We ran HSE06 on Bi on Ga's site in zinc-blende GaAs (F-43m) (remark: further charges may be stable) and found that its double donor level (2+/+) above E_v is 0.36 eV, its double donor level (2+/+) below E_c is 0.99 eV, its donor level (+/0) above E_v is 0.80 eV and its donor level (+/0) below E_c is 0.55 eV.

We ran DD-RSH-CAM on K vacancy in KBi2CuS4 (Cmc21) (remark: further charges may be stable) and found that its acceptor level (0/-) above E_v is 0.84 eV and its acceptor level (0/-) below E_c is 0.79 eV.

We ran HSE06 on Ge on P's site in BeGeP2 (I-42d) and found that its donor level (+/0) above E_v is 0.02 eV, its donor level (+/0) below E_c is 1.59 eV, its acceptor level (0/-) above E_v is 0.57 eV and its acceptor level (0/-) below E_c is 1.04 eV.

We ran r2SCAN with HSE06 band edges on O vacancy in CaP4O11 (Cmce) (site 16g at 0.13 0.15 0.6) (remark: further charges may be stable) and found that its transition level (2+/0) above E_v is 1.56 eV and its transition level (2+/0) below E_c is 5.84 eV.

When H_i in Ca3In2As4 (Pnnm) is calculated with DD-RSH-CAM, the transition level (+/-) above E_v is 0.72 eV and the transition level (+/-) below E_c is 0.23 eV.

When Nb_i in Ba2Nb2O7 (Cmc21) is calculated with r2SCAN with HSE06 band edges (remark: further charges may be stable), the transition level (5+/4+) above E_v is 3.68 eV, the transition level (5+/4+) below E_c is 0.58 eV, the transition level (4+/3+) above E_v is 3.72 eV and the transition level (4+/3+) below E_c is 0.53 eV.

We ran HSE06 on Sc vacancy in Ba2ScO3F (I4mm) and found that its transition level (3+/+) above E_v is 0.63 eV.

When Si_As in keutschite (AgCu2AsS4) is calculated with HSE06, the acceptor level (0/-) above E_v is 0.04 eV and the acceptor level (0/-) below E_c is 1.16 eV.

When vanadium replacing As in Ga2Al2As2O9 (Pbam) is calculated with r2SCAN with HSE06 band edges, the double acceptor level (-/2-) above E_v is 4.04 eV and the double acceptor level (-/2-) below E_c is 0.96 eV.

We ran HSE06 on Ti_i in ordered Hf0.875Ti0.125O2 (P1) and found that its triple donor level (3+/2+) above E_v is 3.11 eV and its triple donor level (3+/2+) below E_c is 1.63 eV.

When N_Sb in half-Heusler yttrium platinum antimonide is calculated with HSE06 (remark: further charges may be stable), the acceptor level (0/-) above E_v is 0.13 eV and the acceptor level (0/-) below E_c is 0.66 eV.

We ran HSE06 on Sm on Mg's site in MgB2C2 (Cmce) (site 8f at 0 0.22 0.49) (remark: further charges may be stable; 4f levels left out) and found that its donor level (+/0) above E_v is 1.30 eV and its donor level (+/0) below E_c is 0.59 eV.